Calculated properties

stannite Cu2ZnSiTe4 [I-42m, #121], Sc-for-Zn substitution (ScZn), 1 out of 5; DFT (PBEsol); calculated widest band gap in the vicinity of the Fermi level: 0.300 eV; calculated highest occupied to lowest unoccupied eigenvalue gap: 0.000 eV; vs experimental value: undoped Cu2ZnSiTe4 (stannite, I-42m): band gap = 1.47 eV (300 K, direct)
ZnSiO3 [Ibam, #72], As-for-Si substitution (AsSi), 1 out of 8; r2SCAN+D3(BJ)-ATM (remark: doubtful); calculated widest band gap in the vicinity of the Fermi level: 1.787 eV
BaCdOSe [P63mc]; mBJ; calculated widest band gap in the vicinity of the Fermi level: 3.007 eV; calculated highest occupied to lowest unoccupied eigenvalue gap: 3.007 eV
Na2In2SiS6 [Cc, #9], neutral native S interstitial (S(i)), 44-atom simulation cell; BEEF-vdW; calculated widest band gap in the vicinity of the Fermi level: 1.849 eV; calculated highest occupied to lowest unoccupied eigenvalue gap: 1.849 eV; vs experimental value: undoped Na2In2SiS6 (monoclinic, Cc): band gap = 3.27 eV
TiAuAl [F-43m, #216]; DFT (PBEsol); calculated widest band gap in the vicinity of the Fermi level: 0.717 eV; calculated highest occupied to lowest unoccupied eigenvalue gap: 0.717 eV
BeY3CrS7 [P63, #173], neutral S vacancy defect (VS) (site 3 of 3), 24-atom simulation cell; HSE06 hybrid DFT (remark: not the ground state; doubtful); calculated widest band gap in the vicinity of the Fermi level: 1.498 eV
Ac3O4I [P4/mmm, #123], neutral Xe interstitial defect (Xe(i)), 32-atom simulation cell; HSE06 hybrid DFT; calculated widest band gap in the vicinity of the Fermi level: 3.709 eV; calculated highest occupied to lowest unoccupied eigenvalue gap: 3.709 eV
Zr6CoCl15 [Im-3m, #229], neutral Cl vacancy defect (VCl) (site 1 of 2), 44-atom simulation cell; DD-RSH-CAM (remark: doubtful: the cells may be in different spin or electronic states, so their differences needn't come from the stated change); calculated widest band gap in the vicinity of the Fermi level: 0.757 eV; calculated highest occupied to lowest unoccupied eigenvalue gap: 0.757 eV; max. atomic spin moment ms: 2.189 μ_B
Mg2Cd4SSe5 [Pm, #6]; GW (G₀W₀@r2SCAN); calculated widest band gap in the vicinity of the Fermi level: 2.118 eV; calculated highest occupied to lowest unoccupied eigenvalue gap: 2.118 eV
RbCuCl3 [I4/mmm, #139]; LC-ωPBE (remark: doubtful: a missing or small moment may come from starting with too little spin, or none); calculated widest band gap in the vicinity of the Fermi level: 4.625 eV; calculated highest occupied to lowest unoccupied eigenvalue gap: 4.625 eV
ScIn3Ga4N8 [Pm, #6], Hg-for-In substitution (HgIn) (site 2 of 3), 1 out of 6; HLE16; calculated widest band gap in the vicinity of the Fermi level: 1.337 eV; calculated highest occupied to lowest unoccupied eigenvalue gap: 0.000 eV
Lu2Ge2O7 [C2/m, #12], N-for-O substitution (NO) (site 3 of 3), 1 out of 21; HSE06 hybrid DFT; calculated widest band gap in the vicinity of the Fermi level: 3.053 eV; calculated highest occupied to lowest unoccupied eigenvalue gap: 3.053 eV; total magnetization of the cell: 1 μ_B; max. atomic spin moment ms: 0.656 μ_B